First-principles data

a •N≡Si2Ga dangling bond with an added F, near the interface of Si3N4 on polar-face GaN (1.3 Å from the Ga-face GaN (0001) interface (interface 1) into the amorphous Si3N4) was studied in DFT-HSE06 (remark: one site in one model; the site was built around H, so may be tight; a lower structure may be missing; the passivant also bonds to other atoms; not checked against measurements), where its energy gain upon attaching an isolated fluorine atom with the electron chemical potential at the VBM of GaN equals 0.72 eV.
a Si dangling bond (backed by two C and one N) with an added F near the nitrided SiO2/4H-SiC(11-20) interface (d = 0.7 Å into 4H-SiC from interface 2) was studied in DFT-r2SCAN (remark: one site in one model; the site was built around H, so may be tight; a lower structure may be missing; not checked against measurements), where its energy released on binding a free F atom, with the defect in charge state 0 both before and after equals 6.65 eV, its energy gained on binding a free F atom with the Fermi level at the top of the 4H-SiC valence band equals 5.72 eV, its E_bind(F) (isolated-atom reference, exothermic positive, EF at midgap of 4H-SiC) equals 6.65 eV and its energy released on binding a free F atom with the Fermi level at the bottom of the 4H-SiC conduction band equals 6.43 eV.
(V_O + F) near the interface of amorphous SiO2 with overlying orthorhombic Hf0.5Zr0.5O2(100) (3.0 Å deep in the o-phase Hf0.5Zr0.5O2, relative to interface 1) was studied in HISS (remark: one site in one model; a nearby site is lower; a lower state of another sort isn't counted; not checked against measurements), where its binding energy (positive if bound) relative to a free F atom (Fermi level at the VBM of orthorhombic Hf0.5Zr0.5O2) equals 2.30 eV and its binding energy (positive if bound) relative to a free F atom (Fermi level at mid-gap of orthorhombic Hf0.5Zr0.5O2) equals 5.52 eV.
Within DFT-r2SCAN, an N vacancy with added F near the Al2O3/GaN(0001) interface (0.9 Å inside GaN from interface 2, Al2O3/GaN on the (000-1) N face) (remark: one site in one model; not checked against measurements) is found to have an energy released on binding a free F atom, with the defect in charge state +2 both before and after of 6.48 eV, an energy released on binding a free F atom, with the defect in charge state +1 both before and after of 4.09 eV, an energy released on binding a free F atom, with the defect in charge state 0 both before and after of 5.18 eV, a F removal energy referenced to the free atom at EF = (Ec + Ev)/2 of GaN (positive if bound) of 5.49 eV and a binding energy relative to an isolated F atom with the Fermi level at the conduction band minimum of GaN (positive = bound) of 4.80 eV.
Within DFT-HSE06, a •N≡Ga2Al dangling bond with an added F, near the interface of Si3N4 on polar-face Al0.25Ga0.75N (1.1 Å inside Al0.25Ga0.75N from interface 2, Si3N4/Al0.25Ga0.75N on the (000-1) N face) (remark: one site in one model; the site was built around H, so may be tight; a lower structure may be missing; the passivant doesn't stay bonded at the defect; the defect moves or rebonds away from this site; its depth differs with its charge; not checked against measurements) is found to have an energy released on binding a free F atom, with the defect in charge state -1 both before and after of 2.88 eV, a F removal energy referenced to the free atom at EF = (Ec + Ev)/2 of Al0.25Ga0.75N (positive if bound) of 2.88 eV and a binding energy relative to an isolated F atom with the Fermi level at the conduction band minimum of Al0.25Ga0.75N (positive = bound) of 4.44 eV.
Within DFT-HSE06, V_O + F near the interface of amorphous Al2O3 on beta-Ga2O3(-201) (depth in a-Al2O3 = 3.1 Å, relative to interface 1) (remark: one site in one model; a lower structure may be missing; not checked against measurements) is found to have a binding energy (positive if bound) relative to a free F atom (Fermi level at the VBM of β-Ga2O3) of 2.13 eV, a binding energy (positive if bound) relative to a free F atom (Fermi level at mid-gap of β-Ga2O3) of 4.22 eV and a binding energy (positive if bound) relative to a free F atom (Fermi level at the CBM of β-Ga2O3) of 6.32 eV.